Within r2SCAN+rVV10, SnCdSbP in Cc (at 600 K) is found to have a 50% quantile of the κL-weighted phonon frequency distribution for a 100 nm grain size of 39 cm^-1 and a 90% quantile of the κL-weighted phonon frequency distribution for a 100 nm grain size of 97 cm^-1. InVO5P in P-1 (at 300 K) was studied in r2SCAN+U, where its 50% quantile of the κL-weighted phonon frequency distribution for a 100 nm grain size equals 74 cm^-1 and its 90% quantile of the κL-weighted phonon frequency distribution for a 100 nm grain size equals 278 cm^-1.